## Nb-Ni-Pt compound Nb2NiPt [P2/m], superlattice with 4/4 periodicity
GGA-PBEsol results
D(E) averaged from about 0.4 eV below to about 0.4 eV above E_F: 0.891 states/eV per atom

## Ir-Rh-Co compound IrRhCo8 [P21/m], superlattice with 2/2 periodicity
PET-OMat-S (machine-learned potential) results
incompressibility: 164 GPa

## Zn4SeTe3 [R3m]
Stillinger-Weber (force field) results
incompressibility: 64 GPa

## Mg2YSiGe [Cmmm], superlattice with 1/1 periodicity
GGA-PBEsol results
atomic volume: 20.1 A^3/atom

## Fe3Ni3C2 [P321], 1 + 1 superlattice
r2SCAN meta-GGA results
D(E) averaged from about 0.4 eV below to about 0.4 eV above E_F: 0.739 states/eV per atom
spin polarization near the Fermi level: -43.80 %
maximum local spin moment: 2.541 μB

## Pd3Sn [Pmmn]
TPSS results
D(E) averaged from about 0.4 eV below to about 0.4 eV above E_F: 0.411 states/eV per atom

## Hf-Zr-Al compound HfZrAl3 [C2], superlattice with 4/4 periodicity
AM05 results
calculated band-gap energy: 0.00 eV

## CsKAgF5 (cesium potassium silver fluoride) [Pmmm], superlattice with 1/1 periodicity
r2SCAN meta-GGA results
D(E) averaged from about 0.4 eV below to about 0.4 eV above E_F: 0.429 states/eV per atom

## Co-Ni-Pt compound Co6NiPt [P4/mmm], superlattice with 1/1 periodicity
HSE12 results
total magnetic moment per atom: 1.57 μB/atom

## PbSiGe6C2 [Imm2], superlattice with 1/1 periodicity
GGA-PBEsol results
formation enthalpy: 0.42 eV/atom

## TaNbN2 [Pbcm], 2 + 2 superlattice
GGA-PBEsol results
Debye temperature from elastic constants: 647.0 K

## Ti-Sn compound Ti3Sn [Pm-3n]
HSE06 hybrid DFT results
formation enthalpy: -0.28 eV/atom

## AlInSe2 (aluminum indium selenide) [P4/mmm], superlattice with 1/1 periodicity
DFT-LDA results
D(E) averaged from about 0.4 eV below to about 0.4 eV above E_F: 0.430 states/eV per atom

## Ti-Mg-Ga compound TiMgGa [P63/mmc]
HSE06 hybrid DFT results
calculated band-gap energy: 0.00 eV

## Pb2Mg2Sn2Te3Se3 [Pc], superlattice with 2/2 periodicity
ωB97X results
calculated band-gap energy: 4.50 eV

## Mn2Co2Pt2AlGa [P-4m2], superlattice with 1/1 periodicity
GGA-PBEsol results
atomic volume: 13.0 A^3/atom

## Ta-Zn-Pt compound Ta2Zn3Pt3 [Pmc21], superlattice with 2/2 periodicity
r2SCAN meta-GGA results
atomic volume: 15.5 A^3/atom

## CoCuF4 (cobalt copper fluoride) [P-421m], superlattice with 2/2 periodicity
v2-sregTM results
remark: doubtful: the run may have ended in a false, metastable or unconverged electronic or spin state
D(E) averaged from about 0.4 eV below to about 0.4 eV above E_F: 0.874 states/eV per atom
spin polarization near the Fermi level: -49.74 %
maximum local spin moment: 2.834 μB

## Mg-Ag-In-Hg compound Mg4Ag6InHg [P2/m], superlattice with 1/1 periodicity
r2SCAN meta-GGA results
formation enthalpy: -0.15 eV/atom

## Mg2Zn2S2SeTe [Pm], superlattice with 2/2 periodicity
r2SCAN meta-GGA results
electron effective mass m*: 0.22 m_e

## Al-Sn-Bi compound Al2SnBi2 [I4/mmm]
PET-OMAD-S (machine-learned potential) results
atomic volume: 25.8 A^3/atom

## TiMnV4Mo2 [Pmmm], 1 + 1 superlattice
r2SCAN meta-GGA results
atomic volume: 13.8 A^3/atom

## Ba2Sr2Pt2AuZn [P-6m2], 2 + 2 superlattice
GGA-PBEsol results
D(E) averaged from about 0.4 eV below to about 0.4 eV above E_F: 0.670 states/eV per atom

## Ta3Ti3Ge2 [R32], 1 + 1 superlattice
rSCAN results
D(E) averaged from about 0.4 eV below to about 0.4 eV above E_F: 1.164 states/eV per atom